First-principles data

Task: estimate the r2SCAN+rVV10 result for one H2O molecule in GeSe2 (amorphous) (at rest in the lowest-energy site of one cell, centered 3.08 Å from the nearest atom of the pristine glass, shortest contact H–Se 2.54 Å) (remark: a learned potential made the glass).
Answer: harmonic wavenumber of the guest with the glass held still (highest mode) 3710 cm-1, harmonic wavenumber of the guest with the glass held still (2nd highest mode) 3610 cm-1, harmonic wavenumber of the guest with the glass held still (3rd highest mode) 1590 cm-1, harmonic wavenumber of the guest with the glass held still (4th highest mode) 400 cm-1, harmonic wavenumber of the guest with the glass held still (5th highest mode) 370 cm-1 and harmonic wavenumber of the guest with the glass held still (6th highest mode) 310 cm-1

Task: estimate the r2SCAN+rVV10 result for one H2O molecule in As2Se3 (amorphous) (at rest in the lowest-energy site of one cell, centered 3.11 Å from the nearest atom of the pristine glass, shortest contact H–Se 2.57 Å) (remark: a learned potential made the glass).
Answer: harmonic wavenumber of the guest with the glass held still (7th highest mode) 160 cm-1, harmonic wavenumber of the guest with the glass held still (8th highest mode) 120 cm-1 and harmonic wavenumber of the guest with the glass held still (9th highest mode) 60 cm-1

Q: What does r2SCAN+rVV10 give for one H2O molecule in Nb2O5 (amorphous) (at rest in the lowest-energy site of one cell, centered 2.54 Å from the nearest atom of the pristine glass, shortest contact H–O 1.55 Å) (remark: a learned potential made the glass; for the intact gas, which may also react with the glass)?
A: The harmonic wavenumber of the guest with the glass held still (7th highest mode) is 380 cm-1, the harmonic wavenumber of the guest with the glass held still (8th highest mode) is 200 cm-1 and the harmonic wavenumber of the guest with the glass held still (9th highest mode) is 180 cm-1.

Q: What does r2SCAN+rVV10 give for one NO molecule in H-containing amorphous SiBCN (8 at.% H, simulated as Si28B24N54C8H10) (transition-state structure in one cell's limiting constriction, whose centre lies 1.73 Å from the nearest atom of the undistorted network, shortest contact 2.03 Å from guest O to host H) (remark: the glass is a bond-switching model; the search can miss sites where the gas takes an electron or reacts; for the intact gas, which may also react with the glass; what the saddle joins is unconfirmed; the barrier is only a lower bound for its path; the top is approximate, as no saddle converged)?
A: The harmonic wavenumber of the guest with the glass held still (highest mode) is 1870 cm-1, the harmonic wavenumber of the guest with the glass held still (2nd highest mode) is 270 cm-1, the harmonic wavenumber of the guest with the glass held still (3rd highest mode) is 240 cm-1, the harmonic wavenumber of the guest with the glass held still (4th highest mode) is 190 cm-1 and the harmonic wavenumber of the guest with the glass held still (5th highest mode) is 110 cm-1.

Task: estimate the r2SCAN+rVV10 result for one H2O molecule in MgSiO3 (amorphous) (at rest in the lowest-energy site of one cell, centered 2.52 Å from the nearest atom of the pristine glass, shortest contact H–O 1.73 Å) (remark: a learned potential made the glass; for the intact gas, which may also react with the glass).
Answer: harmonic wavenumber of the guest with the glass held still (highest mode) 3570 cm-1, harmonic wavenumber of the guest with the glass held still (2nd highest mode) 3080 cm-1, harmonic wavenumber of the guest with the glass held still (3rd highest mode) 1600 cm-1, harmonic wavenumber of the guest with the glass held still (4th highest mode) 920 cm-1, harmonic wavenumber of the guest with the glass held still (5th highest mode) 790 cm-1 and harmonic wavenumber of the guest with the glass held still (6th highest mode) 640 cm-1

Task: estimate the r2SCAN+rVV10 result for one H2O molecule in La2Si2O7 (amorphous) (at one cell's bottleneck, in a ring of 2 La, 4 Si and 6 O atoms, centred 1.7 Å from the nearest atom of the undisturbed glass, closest contact H to O 1.52 Å, at the transition state) (remark: a learned potential made the glass; for the intact gas, which may also react with the glass; a lower path may be missing).
Answer: harmonic wavenumber of the guest with the glass held still (highest mode) 3560 cm-1, harmonic wavenumber of the guest with the glass held still (2nd highest mode) 2920 cm-1, harmonic wavenumber of the guest with the glass held still (3rd highest mode) 1620 cm-1, harmonic wavenumber of the guest with the glass held still (4th highest mode) 1100 cm-1, harmonic wavenumber of the guest with the glass held still (5th highest mode) 780 cm-1 and harmonic wavenumber of the guest with the glass held still (6th highest mode) 620 cm-1

Task: estimate the r2SCAN+rVV10 result for one Kr atom in SnO2 (amorphous) (at rest in the lowest-energy site of one cell, centered 2 Å from the nearest atom of the pristine glass, shortest contact Kr–O 2.74 Å) (remark: a learned potential made the glass; bonds of the glass change).
Answer: harmonic wavenumber of the guest with the glass held still (highest mode) 190 cm-1, harmonic wavenumber of the guest with the glass held still (2nd highest mode) 110 cm-1 and harmonic wavenumber of the guest with the glass held still (3rd highest mode) 80 cm-1

Task: estimate the r2SCAN+rVV10 result for one H2 molecule in amorphous CaMgSi2O6 (at one cell's lowest site, centred 2.62 Å from the nearest atom of the undisturbed glass, closest contact H to O 2.38 Å, at rest) (remark: a learned potential made the glass).
Answer: harmonic wavenumber of the guest with the glass held still (highest mode) 4310 cm-1, harmonic wavenumber of the guest with the glass held still (2nd highest mode) 520 cm-1, harmonic wavenumber of the guest with the glass held still (3rd highest mode) 400 cm-1, harmonic wavenumber of the guest with the glass held still (4th highest mode) 370 cm-1, harmonic wavenumber of the guest with the glass held still (5th highest mode) 280 cm-1 and harmonic wavenumber of the guest with the glass held still (6th highest mode) 260 cm-1

Task: estimate the r2SCAN+rVV10 result for one HF molecule in GeS2 (amorphous) (at rest in the lowest-energy site of one cell, centered 2.52 Å from the nearest atom of the pristine glass, shortest contact H–S 1.92 Å) (remark: a learned potential made the glass).
Answer: harmonic wavenumber of the guest with the glass held still (highest mode) 2720 cm-1, harmonic wavenumber of the guest with the glass held still (2nd highest mode) 880 cm-1, harmonic wavenumber of the guest with the glass held still (3rd highest mode) 760 cm-1, harmonic wavenumber of the guest with the glass held still (4th highest mode) 230 cm-1, harmonic wavenumber of the guest with the glass held still (5th highest mode) 140 cm-1 and harmonic wavenumber of the guest with the glass held still (6th highest mode) 90 cm-1

Q: What does r2SCAN+rVV10 give for one triplet O2 molecule in HfAl2O5 (amorphous) (at rest in the lowest-energy site of one cell, centered 0.89 Å from the nearest atom of the pristine glass, shortest contact O–Hf 2.43 Å) (remark: a learned potential made the glass; bonds of the glass change; the search can miss sites where the gas takes an electron or reacts)?
A: The harmonic wavenumber of the guest with the glass held still (highest mode) is 1490 cm-1, the harmonic wavenumber of the guest with the glass held still (2nd highest mode) is 280 cm-1, the harmonic wavenumber of the guest with the glass held still (3rd highest mode) is 210 cm-1, the harmonic wavenumber of the guest with the glass held still (4th highest mode) is 180 cm-1, the harmonic wavenumber of the guest with the glass held still (5th highest mode) is 150 cm-1 and the harmonic wavenumber of the guest with the glass held still (6th highest mode) is 130 cm-1.

Q: What does r2SCAN+rVV10 give for one Kr atom in amorphous ZrSiO4 (at one cell's lowest site, centred 2.37 Å from the nearest atom of the undisturbed glass, closest contact Kr to O 2.79 Å, at rest) (remark: a learned potential made the glass)?
A: The harmonic wavenumber of the guest with the glass held still (highest mode) is 150 cm-1, the harmonic wavenumber of the guest with the glass held still (2nd highest mode) is 90 cm-1 and the harmonic wavenumber of the guest with the glass held still (3rd highest mode) is 80 cm-1.

Task: estimate the r2SCAN+rVV10 result for one Ar atom in Na2Si2O5 (amorphous) (at one cell's bottleneck, in a ring of 2 Na, 4 Si and 6 O atoms, centred 2.13 Å from the nearest atom of the undisturbed glass, closest contact Ar to Na 2.53 Å, at the transition state) (remark: a learned potential made the glass; bonds of the glass change).
Answer: harmonic wavenumber of the guest with the glass held still (highest mode) 250 cm-1 and harmonic wavenumber of the guest with the glass held still (2nd highest mode) 220 cm-1

Q: What does r2SCAN+rVV10 give for one Ne atom in MgAl2O4 (amorphous) (at one cell's bottleneck, in a ring of 2 Al, 2 Mg and 4 O atoms, centred 1.86 Å from the nearest atom of the undisturbed glass, closest contact Ne to Al 2.13 Å, at the transition state) (remark: a learned potential made the glass)?
A: The harmonic wavenumber of the guest with the glass held still (highest mode) is 450 cm-1 and the harmonic wavenumber of the guest with the glass held still (2nd highest mode) is 350 cm-1.

Task: estimate the r2SCAN+rVV10 result for one HF molecule in silicon-rich hydrogenated amorphous silicon nitride (SiN:H) with 13% H (modelled as Si52N56H16) (at one cell's lowest site, centred 2.29 Å from the nearest atom of the undisturbed glass, closest contact H to N 1.62 Å, at rest) (remark: the glass is a bond-switching model; for the intact gas, which may also react with the glass).
Answer: harmonic wavenumber of the guest with the glass held still (highest mode) 2750 cm-1, harmonic wavenumber of the guest with the glass held still (2nd highest mode) 970 cm-1, harmonic wavenumber of the guest with the glass held still (3rd highest mode) 950 cm-1, harmonic wavenumber of the guest with the glass held still (4th highest mode) 230 cm-1, harmonic wavenumber of the guest with the glass held still (5th highest mode) 120 cm-1 and harmonic wavenumber of the guest with the glass held still (6th highest mode) 100 cm-1

Task: estimate the r2SCAN+rVV10 result for one Ne atom in ZnSnO3 (amorphous) (at one cell's bottleneck, in a ring of 4 Sn, 1 Zn and 5 O atoms, centred 1.63 Å from the nearest atom of the undisturbed glass, closest contact Ne to O 2.20 Å, at the transition state) (remark: a learned potential made the glass; the energy may include a settling of the glass).
Answer: harmonic wavenumber of the guest with the glass held still (highest mode) 430 cm-1 and harmonic wavenumber of the guest with the glass held still (2nd highest mode) 260 cm-1

Task: estimate the r2SCAN+rVV10 result for one CO2 molecule in borosilicate glass with four B to 15 Si (modelled as Si30B8O72) (at one cell's bottleneck, in a ring of 6 Si, 2 B and 8 O atoms, centred 1.98 Å from the nearest atom of the undisturbed glass, closest contact C to O 2.32 Å, at the transition state) (remark: the glass is a bond-switching model).
Answer: harmonic wavenumber of the guest with the glass held still (7th highest mode) 190 cm-1 and harmonic wavenumber of the guest with the glass held still (8th highest mode) 130 cm-1

Task: estimate the r2SCAN+rVV10 result for one Ne atom in Y2Si2O7 (amorphous) (at rest in the lowest-energy site of one cell, centered 2.5 Å from the nearest atom of the pristine glass, shortest contact Ne–O 2.56 Å) (remark: a learned potential made the glass).
Answer: harmonic wavenumber of the guest with the glass held still (highest mode) 200 cm-1, harmonic wavenumber of the guest with the glass held still (2nd highest mode) 180 cm-1 and harmonic wavenumber of the guest with the glass held still (3rd highest mode) 120 cm-1

Task: estimate the r2SCAN+rVV10 result for one CO2 molecule in amorphous SiO2 of low density (at one cell's bottleneck, centred 2.91 Å from the nearest atom of the undisturbed glass, closest contact O to O 2.93 Å, at the transition state) (remark: the glass is a bond-switching model; one of the path's saddles is unconfirmed, so the barrier may be too low; the top is approximate, as no saddle converged).
Answer: harmonic wavenumber of the guest with the glass held still (7th highest mode) 60 cm-1 and harmonic wavenumber of the guest with the glass held still (8th highest mode) 50 cm-1

Q: What does r2SCAN+rVV10 give for one triplet O2 molecule in amorphous SiOₓ with x = 1.75 (modelled as Si40O70) (at one cell's bottleneck, in a ring of 7 Si and 6 O atoms, centred 2.16 Å from the nearest atom of the undisturbed glass, closest contact O to O 2.48 Å, at the transition state) (remark: the glass is a bond-switching model; the search can miss sites where the gas takes an electron or reacts)?
A: The harmonic wavenumber of the guest with the glass held still (highest mode) is 1600 cm-1, the harmonic wavenumber of the guest with the glass held still (2nd highest mode) is 270 cm-1, the harmonic wavenumber of the guest with the glass held still (3rd highest mode) is 230 cm-1, the harmonic wavenumber of the guest with the glass held still (4th highest mode) is 210 cm-1 and the harmonic wavenumber of the guest with the glass held still (5th highest mode) is 180 cm-1.

Task: estimate the r2SCAN+rVV10 result for one He atom in amorphous Hf2Si2O5N2 (at one cell's bottleneck, in a ring of 1 Hf, 5 Si, 4 N and 2 O atoms, centred 1.98 Å from the nearest atom of the undisturbed glass, closest contact He to O 2.17 Å, at the transition state) (remark: a learned potential made the glass).
Answer: harmonic wavenumber of the guest with the glass held still (highest mode) 570 cm-1 and harmonic wavenumber of the guest with the glass held still (2nd highest mode) 420 cm-1

Task: estimate the r2SCAN+rVV10 result for one H2O molecule in In2O3 (amorphous) (at rest in the lowest-energy site of one cell, centered 1 Å from the nearest atom of the pristine glass, shortest contact H–O 1.32 Å) (remark: a learned potential made the glass; bonds of the glass change; for the intact gas, which may also react with the glass).
Answer: harmonic wavenumber of the guest with the glass held still (highest mode) 2860 cm-1, harmonic wavenumber of the guest with the glass held still (2nd highest mode) 2010 cm-1, harmonic wavenumber of the guest with the glass held still (3rd highest mode) 1610 cm-1, harmonic wavenumber of the guest with the glass held still (4th highest mode) 1160 cm-1, harmonic wavenumber of the guest with the glass held still (5th highest mode) 1100 cm-1 and harmonic wavenumber of the guest with the glass held still (6th highest mode) 880 cm-1

Q: What does r2SCAN+rVV10 give for one NH3 molecule in a-SiOₓ (x = 1.5, Si44O66 model) (at one cell's bottleneck, in a ring of 8 Si and 7 O atoms, centred 1.72 Å from the nearest atom of the undisturbed glass, closest contact H to O 1.90 Å, at the transition state) (remark: the glass is a bond-switching model; for the intact gas, which may also react with the glass)?
A: The harmonic wavenumber of the guest with the glass held still (7th highest mode) is 870 cm-1, the harmonic wavenumber of the guest with the glass held still (8th highest mode) is 700 cm-1, the harmonic wavenumber of the guest with the glass held still (9th highest mode) is 410 cm-1, the harmonic wavenumber of the guest with the glass held still (10th highest mode) is 360 cm-1 and the harmonic wavenumber of the guest with the glass held still (11th highest mode) is 160 cm-1.